Formula  Symmetry  Functional  ΔHf [eV atom⁻¹]
HgZnTe2  I-42d  r2SCAN+rVV10  -0.3